amorphous InGaZnO4 generated with a cooling rate of 270 K/ps, O atom (bonded to 2 In and 2 Zn; 3.61 Å from the defect) at an O vacancy (charge +2; the missing O was bonded to 1 In, 1 Ga and 1 Zn; nearest metals In at 2.6 Å, Zn at 2.7 Å, Zn at 2.8 Å, Ga at 2.9 Å and In at 3.1 Å) / LAK on r²SCAN geometries (remark: such values missed their lab check; a learned potential made the glass; includes a lasting rearrangement of the glass) / quadrupole coupling C_Q of ¹⁷O: 2.61 MHz
amorphous In-Ga-Zn oxide (In:Ga:Zn = 4:1:1), O atom (bonded to 2 In and 1 Ga; 3.97 Å from the defect) at interstitial H (charge -1; as a hydroxyl; nearest metals Zn at 2.5 Å, In at 2.8 Å, In at 2.8 Å, Ga at 3.0 Å and Ga at 3.1 Å) / LAK on r²SCAN geometries (remark: such values missed their lab check; a learned potential made the glass; it may ionize in a larger cell; metals trap two of the electrons, and in HSE06 such forms are almost never as stable as charge +1) / quadrupole coupling C_Q of ¹⁷O: 5.24 MHz
amorphous indium gallium zinc oxide with an atomic ratio of In:Ga:Zn = 2:1:2, O atom (bonded to 1 In, 1 Ga and 1 Zn; 3.26 Å from the defect) at interstitial H (charge -1; as a hydroxyl; nearest metals In at 2.6 Å, Zn at 2.7 Å, In at 2.7 Å, In at 2.7 Å and In at 2.8 Å) / r²SCAN (remark: such values missed their lab check; a learned potential made the glass; it may ionize in a larger cell; metals trap two of the electrons, and in HSE06 such forms are almost never as stable as charge +1; includes a lasting rearrangement of the glass) / quadrupole coupling C_Q of ¹⁷O: -3.20 MHz / field-gradient asymmetry η: 0.24
amorphous indium gallium zinc oxide with an atomic ratio of In:Ga:Zn = 2:1:1, O atom (bonded to 1 In, 1 Ga and 2 Zn; 2.87 Å from the defect) at an O vacancy holding two H (charge +2; as one H on metal and a hydroxyl; the missing O was bonded to 1 In, 1 Ga and 1 Zn; nearest metals Ga at 1.8 Å, Zn at 2.1 Å, In at 2.1 Å, Ga at 3.0 Å and Zn at 3.6 Å) / LAK on r²SCAN geometries (remark: such values missed their lab check; a learned potential made the glass; includes a lasting rearrangement of the glass) / quadrupole coupling C_Q of ¹⁷O: 2.56 MHz
amorphous indium gallium zinc oxide with an atomic ratio of In:Ga:Zn = 1:2:1, O atom (bonded to 2 Ga and 2 Zn at 1.82 to 2.32 Å), defect-free, quenched sample 2 / r²SCAN (remark: such values missed their lab check; a learned potential made the glass; the sign means little, as η is near 1) / quadrupole coupling C_Q of ¹⁷O: -3.50 MHz / field-gradient asymmetry η: 0.96
amorphous indium gallium zinc oxide with an atomic ratio of In:Ga:Zn = 1:1:2, O atom (bonded to 2 Ga and 1 Zn at 1.84 to 2.00 Å) (the higher in coupling of 2 such), defect-free, quenched sample 5 / LAK on r²SCAN geometries (remark: such values missed their lab check; a learned potential made the glass) / quadrupole coupling C_Q of ¹⁷O: 5.17 MHz
amorphous In-Ga-Zn oxide (In:Ga:Zn = 1:3:6), O atom (bonded to 3 Ga; 2.73 Å from the defect) at an O vacancy holding two H (charge 0; as two H on metals; the missing O was bonded to 1 Ga and 3 Zn; nearest metals Zn at 2.0 Å, Zn at 2.1 Å, Ga at 2.6 Å, Zn at 2.8 Å and Zn at 3.3 Å) / r²SCAN (remark: such values missed their lab check; a learned potential made the glass) / quadrupole coupling C_Q of ¹⁷O: 5.05 MHz / field-gradient asymmetry η: 0.68
amorphous indium gallium zinc oxide with an atomic ratio of In:Ga:Zn = 3:1:2, O atom (bonded to 1 In, 1 Ga and 2 Zn at 1.86 to 2.17 Å), defect-free, quenched sample 6 / r²SCAN with semicore states (remark: such values missed their lab check; a learned potential made the glass) / quadrupole coupling C_Q of ¹⁷O: -4.57 MHz
amorphous indium gallium zinc oxide with an atomic ratio of In:Ga:Zn = 2:2:1, O atom (bonded to 2 In and 1 Zn; 2.97 Å from the defect) at interstitial H (charge -1; as H on metal; nearest metals In at 1.9 Å, In at 2.0 Å, Zn at 2.5 Å, Ga at 2.7 Å and Zn at 3.1 Å) / r²SCAN (remark: such values missed their lab check; a learned potential made the glass; usually not the lowest form at this charge; includes a lasting rearrangement of the glass) / quadrupole coupling C_Q of ¹⁷O: 4.93 MHz / field-gradient asymmetry η: 0.27
amorphous indium gallium zinc oxide with an atomic ratio of In:Ga:Zn = 5:1:3, O atom (bonded to 2 In and 1 Ga; 3.14 Å from the defect) at an O vacancy holding one H (charge +1; as H on metal; the missing O was bonded to 3 In and 1 Zn; nearest metals In at 1.9 Å, In at 2.5 Å, In at 2.5 Å, Zn at 2.6 Å and In at 3.3 Å) / LAK on r²SCAN geometries (remark: such values missed their lab check; a learned potential made the glass; includes a lasting rearrangement of the glass) / quadrupole coupling C_Q of ¹⁷O: 4.76 MHz
amorphous In-Zn oxide (In:Zn = 1:3), O atom (bonded to 3 Zn; 3.50 Å from the defect) at an O vacancy holding one H (charge -1; as H on metal; the missing O was bonded to 4 Zn; nearest metals Zn at 1.3 Å, Zn at 1.7 Å, Zn at 1.7 Å, Zn at 2.8 Å and In at 3.3 Å) / r²SCAN (remark: such values missed their lab check; a learned potential made the glass; it may ionize in a larger cell; metals trap two of the electrons, and in HSE06 such forms are almost never as stable as charge +1; includes a lasting rearrangement of the glass) / quadrupole coupling C_Q of ¹⁷O: 4.37 MHz / field-gradient asymmetry η: 0.61
amorphous Ga-Zn oxide (Ga:Zn = 2:1), O atom (bonded to 2 Ga and 1 Zn; 3.62 Å from the defect) at interstitial H (charge -1; as H on metal; nearest metals Ga at 1.6 Å, Ga at 1.9 Å, Ga at 2.6 Å, Zn at 2.7 Å and Zn at 3.2 Å) / LAK on r²SCAN geometries (remark: such values missed their lab check; a learned potential made the glass; usually not the lowest form at this charge) / quadrupole coupling C_Q of ¹⁷O: 5.69 MHz